{"formula": "TaWC2", "sg": "P63mc", "xc": "r²SCAN", "volumetric mass density [g/cm^3]": 14.97, "decomposition energy ΔE_d (compound minus competing phases) [meV atom⁻¹]": 66, "cohesive energy (E_coh) [eV/atom]": 8.15, "DOS at the Fermi level [per eV per atom]": 0.13}
{"formula": "PbHgF6", "sg": "P21/m", "xc": "GGA-PBEsol", "formation energy from the elements [eV/atom]": -1.70}
{"formula": "CdI3Br", "sg": "Fddd", "xc": "GGA-PBE", "net magnetic moment μ [μB per atom]": 0.00}
{"formula": "LiCu5Si2", "sg": "R-3m", "xc": "r²SCAN", "net magnetic moment μ [μB per atom]": 0.00}
{"formula": "VCr2B2C", "sg": "Cmmm", "xc": "r²SCAN", "volume [A^3/atom]": 8.6}
{"formula": "Cs2LiInF6", "sg": "Fm-3m", "xc": "PBE0", "calculated band gap E_g [eV]": 8.48}
{"formula": "Cs2Cr7O16", "sg": "P-42m", "xc": "HSE", "calculated band gap E_g [eV]": 1.80}
{"formula": "MnFeIrO6", "sg": "P42nm", "xc": "r²SCAN", "volumetric mass density [g/cm^3]": 7.35, "cohesive energy (E_coh) [eV/atom]": 5.01, "DOS at the Fermi level [per eV per atom]": 0.15}
{"formula": "Fe13Ge3", "sg": "Pm-3m", "xc": "r²SCAN", "net magnetic moment μ [μB per atom]": 2.09}
{"formula": "beta-ZrI2", "xc": "r²SCAN+rVV10", "volumetric mass density [g/cm^3]": 5.94, "cohesive energy (E_coh) [eV/atom]": 4.01}
{"formula": "TaTcTe4", "sg": "Pc", "xc": "r²SCAN+rVV10", "net magnetic moment μ [μB per atom]": 0.00}
{"formula": "CaAl2C2", "sg": "P-3m1", "xc": "GGA-PBE", "formation energy from the elements [eV/atom]": -0.22}
{"formula": "AgPdMoCl6", "sg": "P312", "xc": "r²SCAN+U+rVV10", "net magnetic moment μ [μB per atom]": 0.00}
{"formula": "LiBiTe2", "sg": "R-3m", "xc": "rev-vdW-DF2", "net magnetic moment μ [μB per atom]": 0.00}
{"formula": "ReOs4Al3", "sg": "Im-3m", "xc": "r²SCAN", "net magnetic moment μ [μB per atom]": 0.00}
{"formula": "CrAsTe3", "sg": "R3m", "xc": "r²SCAN+rVV10", "formation energy from the elements [eV/atom]": -0.22}
{"formula": "CsRb2TlSe2", "sg": "Pmn21", "xc": "r²SCAN+rVV10", "volume [A^3/atom]": 36.5}
{"formula": "Co4O5", "sg": "P-1", "xc": "r²SCAN+U+rVV10", "largest local moment [μB]": 2.68, "saturation magnetisation μ_0M_s [T]": 0.00, "energy gain of the FM state over the most stable alternative spin configuration [meV per magnetic atom]": -155}
{"formula": "MgMn3Te4", "sg": "Pmma", "xc": "r²SCAN+rVV10", "largest local moment [μB]": 4.38, "energy gain of the FM state over the most stable alternative spin configuration [meV per magnetic atom]": -138}
{"formula": "HgCr2Se4", "sg": "P63mc", "xc": "r²SCAN", "net magnetic moment μ [μB per atom]": 0.86, "experiment": "HgCr2Se4 (spinel, Fd-3m): saturation moment per atom = 0.8 μB"}
{"formula": "Cs2KMoF6", "sg": "Fm-3m", "xc": "r²SCAN", "volumetric mass density [g/cm^3]": 4.39, "decomposition energy ΔE_d (compound minus competing phases) [meV atom⁻¹]": -61, "cohesive energy (E_coh) [eV/atom]": 4.26, "experiment": "density = 4.32 g/cm³ (elpasolite, powder)"}
{"formula": "Cs3Fe4(PO4)4", "sg": "P1", "xc": "r²SCAN", "volume [A^3/atom]": 17.2}
{"formula": "Fe2ScVO6", "sg": "R3", "case": "start: HSE06", "xc": "DFT (HSE06)", "E_g (HSE06 starting point for G₀W₀) [eV]": 1.99}
{"formula": "Cr3B", "sg": "I-4", "xc": "GGA-PBE", "formation energy from the elements [eV/atom]": -0.22}